Computed values

| Crystal | Space group | Case | Theory | Remark | Result |
|---|---|---|---|---|---|
| GST124 (GeSb2Te4) | - | freestanding sheet | r2SCAN+rVV10 | doubtful | ionization potential 5.21 eV |
| In2GaAl2Sb5 | No. 44 | - | DFT-PBEsol | - | computed Eg^dir 0.314 eV |
| SrNbAsS6 | No. 149 | - | SevenNet-0 (machine-learned potential) | - | second-order elastic constant C44 9.54 GPa |
| CoPt2NiGe4 | No. 6 | uniaxial strain ∥ [100]: +0.8% | DFT-r2SCAN | - | lattice parameter a 5.464 Å; lattice parameter b 3.567 Å; unit-cell parameter c 6.050 Å; crystal density 11.24 g/cc; average distance from each atom to its closest neighbor 2.383 Å; minimum first-shell distance around Pt 2.484 Å |
| K2ReCl3Br3 | R3m | - | DFT-PBE | - | directionally averaged hole effective mass (harmonic mean) 1.946 m0; maximum local spin moment 2.203 μ_B |
| ordered Ge0.1Si0.9 | No. 8 | - | DFT (LDA) | - | directionally averaged hole effective mass (harmonic mean) 0.205 m0 |
| Zn3GeO4 | No. 160 | - | DFT (LDA) | doubtful: it includes the strain energy of another functional's geometry | formation energy per atom -1.43 eV/atom |
| Li3Al2NiO6 | No. 12 | - | PET-OMat-S (machine-learned potential) | - | Hill-averaged shear modulus GH 83.03 GPa; aggregate Young's modulus Y (VRH) 206.3 GPa; Voigt-Reuss-Hill Poisson ratio ν_VRH 0.242; polycrystalline longitudinal elastic wave velocity vl 8.029 km s⁻¹; transverse sound velocity vt of the polycrystalline aggregate 4.684 km s⁻¹; Debye temperature from elastic wave velocities 761.2 K |